DFT results

| crystal | symmetry | case | theory | remark | result |
|---|---|---|---|---|---|
| ZnInGaO4 | R3m | Co on Ga's site | r²SCAN | - | net atomic charge of Co from Bader analysis, defect charge state +2 1.76 e; net atomic charge of Co from Bader analysis, defect charge state +1 1.70 e; net atomic charge of Co from Bader analysis, defect charge state -1 1.35 e |
| NbN | P-6m2, no. 187 | vacancy-mediated Co diffusion, substitutional on the N site, paired with V_N | HSE06 on r²SCAN geometries | not checked against measurements; a lower path may be missing; a hybrid on so coarse a k-mesh is unreliable in a metal; activation energies built on it missed their lab check | activation energy for migration within the (001) plane 3.91 eV |
| 2H-WS2 | - | Sn_S | DD-RSH-CAM | a charge may not be stable | most positive thermodynamically stable charge state 1 e |
| H2 adsorbed on F-precovered Mo(110) with 10.7 F atoms per nm² | - | surface cell area 1.12 nm² | rev-vdW-DF2 | an adsorbed state may be short-lived; the layer has a lower arrangement that the search missed | q_Bader(ads) -0.05 e; ΔWF on adsorption 0.05 eV; highest adsorbate normal-mode frequency (harmonic approximation) 2972 cm⁻¹ |
| t-phase ZrO2 (space group P42/nmc) with 12.5 cation% Gd and 12.5 cation% Nb | - | cell and ions relaxed to zero stress, single Zr24Gd4Nb4O64 SQS cell | r²SCAN | not checked against measurements | min(apc, bpc, cpc) 5.133 Å; intermediate pseudocubic lattice parameter 5.148 Å; pseudocubic long-axis length 5.235 Å |
| thermal ALD of rhodium on Rh(111) with RhCp(CO)2 as the precursor and N2O as the co-reactant | - | doses: 10 Pa for 2 s then 100 Pa for 10 s, with 5 s purges | a mean-field microkinetic model on r²SCAN+rVV10//rev-vdW-DF2 (worse than guessing on published processes) | this model missed its lab check; the model has no sink for the precursor's carbon, so any that stays limits growth; the slab's lower magnetic state isn't used; self-limited growth | net Rh GPC at 400 °C 6.3 atoms/nm² |
| diamond cubic Si | - | In_Si–Sn_Si center, charge 0, spin 1/2, about C3v symmetry, nucleus: Si with 3 Si at 2.33 to 2.35 Å and 1 In at 2.51 Å, 4.14 Å from the atom with the most spin, mean of 3 alike | HSE | the isotropic part lacks core polarization | ²⁹Si isotropic hyperfine coupling constant -0.46 MHz; silicon-29 dipolar hyperfine coupling constant (A∥ − A_iso)/2 -3.84 MHz |
| Si in place of one Ir atom 4.6 Å below the stepped Ir(211) surface | - | - | RPBE on rescaled rev-vdW-DF2 geometries | the same calculation in rev-vdW-DF2 missed its lab check on pure metals | E_f(Si_Ir) with respect to solid Si and Ir -0.24 eV |
| a-In–Ga–Zn–O with cation ratio In:Ga:Zn = 3:1:2 | - | O atom (bonded to 3 In and 1 Zn at 1.96 to 2.27 Å), sample 1, generated by quenching, no defect introduced | LAK on r²SCAN geometries | such values missed their lab check; a learned potential made the glass | ¹⁷O quadrupolar coupling constant C_Q -1.06 MHz |
| [Te(HPO4)(OH)5]⁻ dissolved in water | - | octahedral, singlet, ligand bound by 1 phosphoryl O, protonated at phosphoryl O; ligand, in any protonation state: phosphate | ωB97M-V/SMD//B3LYP-D4 with no outer waters | - | HOMO energy level (E_HOMO) -10.339 eV; LUMO energy (may be a diffuse state) -0.498 eV; solvation energy from a continuum solvent model -348.8 kJ mol⁻¹; dipole moment about the center of mass 18.51 D |
| amorphous SiO2 with 4.1 OH per 100 Å² of surface | - | reaction [C4H7O2]* + Ru(EtCp)2 → EtCp* + [C4H7O2]Ru(EtCp) (Ru(EtCp)2 = bis(ethylcyclopentadienyl)ruthenium) at a full inhibitor layer of butanoic acid (bound by nPrCOOH + OH* → C4H7O2* + H2O; 3.4 per nm²), 1.45 nm² supercell | optB88-vdW//r²SCAN+rVV10 | not checked against measurements; one patch of a glass that a learned potential made; the separated products may be too high; the slab has a lower form | reaction energy from the separated reactants to the separated products 3.00 eV |
| splitting of BHOC(CH3)(CHC(CH3)(O))* on Ru(10-15) into co-product adsorbates acetylacetonate (acac*) and BH* | - | acac: acetylacetonate | r²SCAN+rVV10//rev-vdW-DF2 | not checked against measurements | energy of reaction with all species adsorbed separately -0.25 eV |